{"formula": "a-InGaO (In:Ga = 1:2)", "case": "O atom (bonded to 2 In and 2 Ga; to 1 In and 2 Ga without the defect; 3.43 Å from the defect) at interstitial H (charge -1; as H on metal; nearest metals Ga at 1.6 Å, In at 2.1 Å, Ga at 2.8 Å, Ga at 2.8 Å and Ga at 2.8 Å)", "xc": "r2SCAN", "remark": "not checked against measurements; a learned potential made the glass; usually not the lowest form at this charge; without the cell's charged background, about 0.2 eV higher per unit of positive charge; with the core hole its sign may differ", "initial-state O 1s core-level binding energy shift relative to the O average in the defect-free film [eV]": 0.09, "initial-state ΔBE(O 1s) vs. the same atom without the defect [eV]": 0.10}
{"formula": "a-GaZnO (Ga:Zn = 2:1)", "case": "O atom (bonded to 2 Ga; to 2 Ga and 1 Zn without the defect; 1.78 Å from the defect) at interstitial H (charge +1; as a hydroxyl; nearest metals Ga at 2.4 Å, Ga at 2.4 Å, Ga at 2.6 Å, Ga at 2.9 Å and Ga at 2.9 Å)", "xc": "r2SCAN", "remark": "not checked against measurements; a learned potential made the glass; includes a lasting rearrangement of the glass; without the cell's charged background, about 0.2 eV higher per unit of positive charge; with the core hole its sign may differ", "initial-state O 1s core-level binding energy shift relative to the O average in the defect-free film [eV]": -0.20, "initial-state ΔBE(O 1s) vs. the same atom without the defect [eV]": -0.41}
{"formula": "a-InZnO (In:Zn = 5:1)", "case": "O atom (of a hydroxyl; neighbours In at 2.22 Å (which has 6 O), In at 2.29 Å (5 O), In at 2.40 Å (6 O); H at 0.972 Å; 0.97 Å from the defect) at interstitial H (charge -1; as a hydroxyl; nearest metals Zn at 2.6 Å, In at 2.6 Å, In at 2.7 Å, In at 2.8 Å and In at 2.8 Å)", "xc": "r2SCAN", "remark": "not checked against measurements; a learned potential made the glass; it may ionize in a larger cell; metals trap two of the electrons, and in HSE06 such forms are almost never as stable as charge +1; includes a lasting rearrangement of the glass; without the cell's charged background, about 0.2 eV higher per unit of positive charge; with the core hole its sign may differ", "initial-state O 1s core-level binding energy shift relative to the O average in the defect-free film [eV]": 0.81, "initial-state ΔBE(O 1s) vs. the same atom without the defect [eV]": 0.80}
{"formula": "a-InGaO (In:Ga = 2:1)", "case": "O atom (bonded to 3 In and 1 Ga; 2.60 Å from the defect) at interstitial H (charge +1; as a hydroxyl; nearest metals In at 2.6 Å, In at 2.6 Å, In at 2.8 Å, Ga at 2.8 Å and Ga at 3.0 Å)", "xc": "r2SCAN", "remark": "not checked against measurements; a learned potential made the glass; without the cell's charged background, about 0.2 eV higher per unit of positive charge; with the core hole its sign may differ", "initial-state O 1s core-level binding energy shift relative to the O average in the defect-free film [eV]": 0.19, "initial-state ΔBE(O 1s) vs. the same atom without the defect [eV]": 0.07}
{"formula": "a-InGaZnO4", "case": "O atom (bonded to 1 In, 1 Ga and 2 Zn; 3.17 Å from the defect) at an O vacancy with one H 4.0 Å away (charge -1; as H on metal; the missing O was bonded to 1 In, 1 Ga and 1 Zn; the metals nearest to the vacant site are Ga at 1.4 Å, In at 1.7 Å, Zn at 2.2 Å, Zn at 3.3 Å and In at 3.5 Å)", "xc": "r2SCAN", "remark": "not checked against measurements; a learned potential made the glass; metals trap two of the electrons, and in HSE06 such forms are almost never as stable as charge +1; without the cell's charged background, about 0.2 eV higher per unit of positive charge; with the core hole its sign may differ", "initial-state O 1s core-level binding energy shift relative to the O average in the defect-free film [eV]": 0.08, "initial-state ΔBE(O 1s) vs. the same atom without the defect [eV]": -0.01}
{"formula": "amorphous In-Zn oxide (In:Zn = 1:3)", "case": "O atom (bonded to 3 Zn; 2.87 Å from the defect) at interstitial H (charge -1; as a hydroxyl; nearest metals Zn at 2.4 Å, Zn at 2.9 Å, In at 2.9 Å, Zn at 2.9 Å and In at 3.0 Å)", "xc": "r2SCAN", "remark": "not checked against measurements; a learned potential made the glass; it may ionize in a larger cell; metals trap two of the electrons, and in HSE06 such forms are almost never as stable as charge +1; includes a lasting rearrangement of the glass; without the cell's charged background, about 0.2 eV higher per unit of positive charge; with the core hole its sign may differ", "initial-state O 1s core-level binding energy shift relative to the O average in the defect-free film [eV]": -0.38, "initial-state ΔBE(O 1s) vs. the same atom without the defect [eV]": 0.38}
{"formula": "amorphous multicomponent oxide with In, Ga and Zn cations in a mole ratio of 1:3:2", "case": "O atom (bonded to 1 In, 1 Ga and 1 Zn; 3.74 Å from the defect) at interstitial H (charge -1; as H on metal; nearest metals Ga at 1.8 Å, In at 1.9 Å, Ga at 3.1 Å, Ga at 3.3 Å and Ga at 3.3 Å)", "xc": "r2SCAN", "remark": "not checked against measurements; a learned potential made the glass; usually not the lowest form at this charge; includes a lasting rearrangement of the glass; without the cell's charged background, about 0.2 eV higher per unit of positive charge; with the core hole its sign may differ", "initial-state O 1s core-level binding energy shift relative to the O average in the defect-free film [eV]": -0.40, "initial-state ΔBE(O 1s) vs. the same atom without the defect [eV]": 0.01}
{"formula": "a-Ga2O3", "case": "O atom (bonded to 3 Ga; 3.92 Å from the defect) at an O vacancy holding two H (charge +2; as one H on metal and a hydroxyl; the missing O was bonded to 3 Ga; nearest metals Ga at 1.8 Å, Ga at 1.9 Å, Ga at 2.3 Å, Ga at 3.0 Å and Ga at 3.7 Å)", "xc": "r2SCAN", "remark": "not checked against measurements; a learned potential made the glass; without the cell's charged background, about 0.2 eV higher per unit of positive charge; with the core hole its sign may differ", "initial-state O 1s core-level binding energy shift relative to the O average in the defect-free film [eV]": 0.78, "initial-state ΔBE(O 1s) vs. the same atom without the defect [eV]": 0.32}
{"formula": "amorphous multicomponent oxide with In, Ga and Zn cations in a mole ratio of 2:3:1", "case": "O atom (neighbours Ga at 1.92 Å (which has 4 O), Ga at 2.15 Å (5 O), In at 2.17 Å (5 O), In at 2.26 Å (6 O)), defect-free, quenched sample 7", "xc": "r2SCAN", "remark": "not checked against measurements; a learned potential made the glass", "initial-state O 1s core-level binding energy shift relative to the O average in the defect-free film [eV]": 0.59}
{"formula": "amorphous Ga-Zn oxide (Ga:Zn = 1:5)", "case": "O atom (bonded to 2 Ga and 1 Zn; 3.49 Å from the defect) at interstitial H (charge -1; as H on metal; nearest metals Zn at 1.5 Å, Zn at 2.0 Å, Zn at 2.7 Å, Zn at 2.8 Å and Zn at 3.0 Å)", "xc": "r2SCAN", "remark": "not checked against measurements; a learned potential made the glass; usually not the lowest form at this charge; without the cell's charged background, about 0.2 eV higher per unit of positive charge; with the core hole its sign may differ", "initial-state O 1s core-level binding energy shift relative to the O average in the defect-free film [eV]": -0.33, "initial-state ΔBE(O 1s) vs. the same atom without the defect [eV]": -0.15}
{"formula": "amorphous In-Ga-Zn oxide (In:Ga:Zn = 3:2:1)", "case": "O atom (bonded to 2 Ga and 1 Zn; 2.65 Å from the defect) at an O vacancy holding one H (charge -1; as H on metal; the missing O was bonded to 2 In, 1 Ga and 1 Zn; nearest metals Ga at 2.1 Å, In at 2.1 Å, Zn at 2.5 Å, In at 2.5 Å and In at 3.6 Å)", "xc": "r2SCAN", "remark": "not checked against measurements; a learned potential made the glass; metals trap two of the electrons, and in HSE06 such forms are almost never as stable as charge +1; includes a lasting rearrangement of the glass; without the cell's charged background, about 0.2 eV higher per unit of positive charge; with the core hole its sign may differ", "initial-state O 1s core-level binding energy shift relative to the O average in the defect-free film [eV]": 0.04, "initial-state ΔBE(O 1s) vs. the same atom without the defect [eV]": -0.12}
{"formula": "amorphous In-Ga-Zn oxide (In:Ga:Zn = 1:4:1)", "case": "O atom (bonded to 1 In and 2 Ga; 1.72 Å from the defect) at interstitial H (charge +1; as a hydroxyl; nearest metals Ga at 2.3 Å, Zn at 2.3 Å, Ga at 2.4 Å, Ga at 2.5 Å and In at 2.8 Å)", "xc": "r2SCAN", "remark": "not checked against measurements; a learned potential made the glass; without the cell's charged background, about 0.2 eV higher per unit of positive charge; with the core hole its sign may differ", "initial-state O 1s core-level binding energy shift relative to the O average in the defect-free film [eV]": 0.23, "initial-state ΔBE(O 1s) vs. the same atom without the defect [eV]": 0.43}
{"formula": "a-InGaO (In:Ga = 1:5)", "case": "O atom (bonded to 1 In and 2 Ga; 2.07 Å from the defect) at an O vacancy (charge +2; the missing O was bonded to 4 Ga; nearest metals Ga at 2.1 Å, Ga at 2.3 Å, Ga at 2.4 Å, Ga at 2.7 Å and Ga at 3.1 Å)", "xc": "r2SCAN", "remark": "not checked against measurements; a learned potential made the glass; includes a lasting rearrangement of the glass; without the cell's charged background, about 0.2 eV higher per unit of positive charge; with the core hole its sign may differ", "initial-state O 1s core-level binding energy shift relative to the O average in the defect-free film [eV]": 0.45, "initial-state ΔBE(O 1s) vs. the same atom without the defect [eV]": 0.74}
{"formula": "amorphous In-Zn oxide (In:Zn = 1:1)", "case": "O atom (bonded to 4 Zn; 2.75 Å from the defect) at an O vacancy (charge 0; the missing O was bonded to 1 In and 2 Zn; nearest metals Zn at 1.7 Å, In at 1.8 Å, Zn at 2.3 Å, Zn at 3.4 Å and Zn at 3.5 Å)", "xc": "r2SCAN", "remark": "not checked against measurements; a learned potential made the glass; the structure isn't a minimum in HSE06; with the core hole its sign may differ", "initial-state O 1s core-level binding energy shift relative to the O average in the defect-free film [eV]": 0.11, "initial-state ΔBE(O 1s) vs. the same atom without the defect [eV]": 0.12}
{"formula": "a-InZnO (In:Zn = 1:2)", "case": "O atom (bonded to 2 In and 2 Zn; 3.32 Å from the defect) at interstitial H (charge -1; as H on metal; nearest metals Zn at 1.6 Å, Zn at 1.9 Å, In at 2.2 Å, Zn at 3.0 Å and In at 3.4 Å)", "xc": "r2SCAN", "remark": "not checked against measurements; a learned potential made the glass; usually not the lowest form at this charge; without the cell's charged background, about 0.2 eV higher per unit of positive charge; with the core hole its sign may differ", "initial-state O 1s core-level binding energy shift relative to the O average in the defect-free film [eV]": 0.10, "initial-state ΔBE(O 1s) vs. the same atom without the defect [eV]": 0.10}
{"formula": "a-GaZnO (Ga:Zn = 1:1)", "case": "O atom (bonded to 3 Ga; 3.37 Å from the defect) at an O vacancy holding one H (charge +1; as H on metal; the missing O was bonded to 2 Ga and 1 Zn; nearest metals Ga at 1.8 Å, Ga at 1.9 Å, Zn at 2.6 Å, Zn at 2.9 Å and Ga at 3.3 Å)", "xc": "r2SCAN", "remark": "not checked against measurements; a learned potential made the glass; without the cell's charged background, about 0.2 eV higher per unit of positive charge; with the core hole its sign may differ", "initial-state O 1s core-level binding energy shift relative to the O average in the defect-free film [eV]": 0.46, "initial-state ΔBE(O 1s) vs. the same atom without the defect [eV]": 0.18}
{"formula": "a-GaZnO (Ga:Zn = 5:1)", "case": "O atom (bonded to 3 Ga; 3.53 Å from the defect) at interstitial H (charge -1; as H on metal; nearest metals Ga at 1.6 Å, Ga at 1.6 Å, Ga at 2.9 Å, Ga at 3.0 Å and Ga at 3.3 Å)", "xc": "r2SCAN", "remark": "not checked against measurements; a learned potential made the glass; usually not the lowest form at this charge; without the cell's charged background, about 0.2 eV higher per unit of positive charge; with the core hole its sign may differ", "initial-state O 1s core-level binding energy shift relative to the O average in the defect-free film [eV]": 0.35, "initial-state ΔBE(O 1s) vs. the same atom without the defect [eV]": -0.45}
{"formula": "a-In2O3", "case": "O atom (bonded to 3 In; 2.91 Å from the defect) at interstitial H (charge -1; as H on metal; nearest metals In at 1.9 Å, In at 2.7 Å, In at 2.9 Å, In at 3.1 Å and In at 3.2 Å)", "xc": "r2SCAN", "remark": "not checked against measurements; a learned potential made the glass; usually not the lowest form at this charge; without the cell's charged background, about 0.2 eV higher per unit of positive charge; with the core hole its sign may differ", "initial-state O 1s core-level binding energy shift relative to the O average in the defect-free film [eV]": -0.23, "initial-state ΔBE(O 1s) vs. the same atom without the defect [eV]": 0.00}
{"formula": "amorphous multicomponent oxide with In, Ga and Zn cations in a mole ratio of 1:1:2", "case": "O atom (neighbours Ga at 1.84 Å (which has 4 O), Zn at 1.89 Å (4 O), In at 2.12 Å (5 O); 2.64 Å from the defect) at interstitial H (charge -1; as H on metal; nearest metals Zn at 1.7 Å, In at 2.0 Å, In at 2.8 Å, Zn at 3.1 Å and Ga at 3.4 Å)", "xc": "r2SCAN", "remark": "not checked against measurements; a learned potential made the glass; usually not the lowest form at this charge; without the cell's charged background, about 0.2 eV higher per unit of positive charge; with the core hole its sign may differ", "initial-state O 1s core-level binding energy shift relative to the O average in the defect-free film [eV]": -0.48, "initial-state ΔBE(O 1s) vs. the same atom without the defect [eV]": -0.32}
{"formula": "amorphous multicomponent oxide with In, Ga and Zn cations in a mole ratio of 5:1:6", "case": "O atom (bonded to 2 In, 1 Ga and 1 Zn; 2.64 Å from the defect) at an O vacancy (charge 0; the missing O was bonded to 1 In, 1 Ga and 2 Zn; nearest metals Ga at 1.4 Å, Zn at 1.6 Å, Zn at 1.7 Å, In at 2.7 Å and Zn at 3.3 Å)", "xc": "r2SCAN", "remark": "not checked against measurements; a learned potential made the glass; with the core hole its sign may differ", "initial-state O 1s core-level binding energy shift relative to the O average in the defect-free film [eV]": 0.20, "initial-state ΔBE(O 1s) vs. the same atom without the defect [eV]": -0.10}
{"formula": "amorphous multicomponent oxide with In, Ga and Zn cations in a mole ratio of 1:3:6", "case": "O atom (bonded to 1 Ga and 3 Zn; 3.94 Å from the defect) at interstitial H (charge -1; as H on metal; nearest metals Zn at 1.6 Å, Zn at 1.8 Å, Ga at 2.5 Å, Zn at 3.1 Å and Zn at 3.3 Å)", "xc": "r2SCAN", "remark": "not checked against measurements; a learned potential made the glass; usually not the lowest form at this charge; without the cell's charged background, about 0.2 eV higher per unit of positive charge; with the core hole its sign may differ", "initial-state O 1s core-level binding energy shift relative to the O average in the defect-free film [eV]": -0.40, "initial-state ΔBE(O 1s) vs. the same atom without the defect [eV]": -0.50}
{"formula": "amorphous multicomponent oxide with In, Ga and Zn cations in a mole ratio of 5:1:3", "case": "O atom (bonded to 1 In and 3 Zn; to 2 In and 2 Zn without the defect; 3.30 Å from the defect) at an O vacancy with one H 2.5 Å away (charge -1; as H on metal; the missing O was bonded to 2 In, 1 Ga and 1 Zn; the metals nearest to the vacant site are In at 1.8 Å, In at 1.9 Å, In at 2.7 Å, In at 3.3 Å and Ga at 3.6 Å)", "xc": "r2SCAN", "remark": "not checked against measurements; a learned potential made the glass; it may ionize in a larger cell; metals trap two of the electrons, and in HSE06 such forms are almost never as stable as charge +1; without the cell's charged background, about 0.2 eV higher per unit of positive charge; with the core hole its sign may differ", "initial-state O 1s core-level binding energy shift relative to the O average in the defect-free film [eV]": -0.21, "initial-state ΔBE(O 1s) vs. the same atom without the defect [eV]": -0.27}
{"formula": "amorphous multicomponent oxide with In, Ga and Zn cations in a mole ratio of 2:1:2", "case": "O atom (bonded to 1 In and 2 Zn; 3.58 Å from the defect) at an O vacancy holding one H (charge +1; as H on metal; the missing O was bonded to 2 In and 1 Zn; nearest metals In at 2.1 Å, Zn at 2.5 Å, Zn at 2.6 Å, In at 2.7 Å and Zn at 3.2 Å)", "xc": "r2SCAN", "remark": "not checked against measurements; a learned potential made the glass; without the cell's charged background, about 0.2 eV higher per unit of positive charge; with the core hole its sign may differ", "initial-state O 1s core-level binding energy shift relative to the O average in the defect-free film [eV]": -0.20, "initial-state ΔBE(O 1s) vs. the same atom without the defect [eV]": 0.30}
{"formula": "amorphous Ga-Zn oxide (Ga:Zn = 1:2)", "case": "O atom (bonded to 1 Ga and 3 Zn; 3.09 Å from the defect) at interstitial H (charge -1; as H on metal; nearest metals Zn at 1.6 Å, Zn at 1.6 Å, Ga at 3.0 Å, Zn at 3.5 Å and Zn at 3.6 Å)", "xc": "r2SCAN", "remark": "not checked against measurements; a learned potential made the glass; usually not the lowest form at this charge; includes a lasting rearrangement of the glass; without the cell's charged background, about 0.2 eV higher per unit of positive charge; with the core hole its sign may differ", "initial-state O 1s core-level binding energy shift relative to the O average in the defect-free film [eV]": 0.46, "initial-state ΔBE(O 1s) vs. the same atom without the defect [eV]": 0.11}